PET-MAD-S 1.6 (machine-learned potential) gives MgCd2Zn3Se6 (P3m1, No. 156) a G_Hill of 20.60 GPa, a Hill Young's modulus EH of 54.70 GPa, a stiffness matrix element C11 of 79.74 GPa, a stiffness matrix element C12 of 38.92 GPa, a stiffness matrix element C13 of 34.91 GPa and a stiffness matrix element C33 of 99.86 GPa.
PET-OMat-S (machine-learned potential) gives MgZn2S2Se (P3m1, No. 156) a G_Hill of 24.74 GPa, a Hill Young's modulus EH of 65.08 GPa, a stiffness matrix element C11 of 99.38 GPa, a stiffness matrix element C12 of 41.19 GPa, a stiffness matrix element C13 of 34.83 GPa and a stiffness matrix element C33 of 107.7 GPa.
PET-OMat-S (machine-learned potential) gives BaY2Ag3 (P4/mmm, No. 123) a G_Hill of 19.27 GPa, a Hill Young's modulus EH of 50.56 GPa, a stiffness matrix element C11 of 67.36 GPa, a stiffness matrix element C12 of 32.64 GPa, a stiffness matrix element C13 of 33.00 GPa and a stiffness matrix element C33 of 71.30 GPa.
PBEsol predicts that silver sulfide (Cmcm, No. 63) has a G_Hill of 9.53 GPa, a Hill Young's modulus EH of 26.08 GPa, a Poisson's ratio from the Hill-averaged bulk and shear moduli of 0.369, a longitudinal wave velocity of the polycrystalline aggregate of 2.542 km s⁻¹ and a S-wave velocity of the polycrystalline material of 1.160 km s⁻¹.